First-principles data

1. SnS (dopant: Na, doping density: 10^18.3/cm³, growth: 350 °C at anion share 1): VASP (PBEsol with hybrid band edges) log₁₀ of the valence-band hole concentration in cm⁻³ 18.68, acceptor energy level 0.00140 eV, supersaturation Δμ -0.367 eV
2. Cd(OH)2·2H2O [C2/m, monoclinic]: r2SCAN+rVV10 crystallographic density Dx 3.35 g cm⁻³, cohesive energy (E_coh) 3.55 eV atom⁻¹
3. Y4Zr3O12 [P-1, triclinic]: r2SCAN+rVV10 average volume per atom 13 Å^3/atom
4. NaBa4B3N6 [Im-3m]: an estimate of the light of Eu²⁺ (r2SCAN+U ΔSCF, scaled to measurement, and a learned potential's force constants for a structure that it relaxed and DFT didn't) estimated photon energy of the 5d–4f luminescence of divalent europium 1.92 eV
5. GaAs grown in a hydrogen ambient (10^−1 bar, 600 °C, anion share 0.45) with Hg at a doping level of 10^18.45 cm⁻³ and given a post-growth anneal at 550 °C: our DFT code (r2SCAN) (remark: an upper limit) log₁₀(compensating charge density/cm⁻³) 12
6. Al4GeAs4O18 [Cmm2, orthorhombic]: G0W0 from r2SCAN minimum over k of Ec(k) − Ev(k) in r2SCAN-based G0W0 3.97 eV, r2SCAN-based G0W0 direct–fundamental gap difference 0.00 eV
7. TbNi2Sb2 [P4/nmm, tetragonal]: DFT-r2SCAN average volume per atom 19 Å^3/atom
8. CuAu-type PdCd(100): DFT-PBE surface energy σ 1.1 J/m^2
9. Al17Ga13In6N36 containing mercury as an impurity: HSE06 momentum matrix elements and transition energies rate coefficient for radiative electron capture 0.421 10⁻¹³ cm³/s
10. BaCu [R-3m, rhombohedral]: DFT-r2SCAN magnetization M 0.0 Bohr magnetons per atom
11. tribasic sodium phosphate (Na3PO4) [R3c, rhombohedral]: DFT-r2SCAN crystallographic density Dx 2.71 g cm⁻³, energy relative to competing phases 29 meV per atom, cohesive energy (E_coh) 4.59 eV atom⁻¹ [lab value: Na3PO4 (P-421c): cohesive energy = 3550.7 kJ/mol (enthalpy of atomisation at 298 K)]
12. Na3LuI6 [P-31c, trigonal]: r2SCAN+rVV10 enthalpy of formation -1.5 eV atom⁻¹
13. CeNiSn [Pnma, orthorhombic]: DFT-r2SCAN (remark: the magnetic order is undecided) maximum local magnetic moment 0.87 Bohr magnetons, volume magnetization μ0M 0.00 T, abs((N_↑ − N_↓)/(N_↑ + N_↓)) at EF 0.0 %, energy gain of the FM state over the most stable alternative spin configuration -1 meV per magnetic atom
14. Ba2NiSi3(10-10) [P-62m, hexagonal], treated as non-magnetic: DFT-r2SCAN surface energy σ 0.8 J/m^2
15. lanthanum copper oxysulfide (LaCuOS) [P4/nmm, tetragonal]: DFT-HSE06 enthalpy of formation -2.2 eV atom⁻¹
16. MgScW3N6 [P-31m, trigonal]: DFT-r2SCAN crystallographic density Dx 9.95 g cm⁻³, cohesive energy (E_coh) 6.38 eV atom⁻¹, density of states at the Fermi energy 0.131 per eV per atom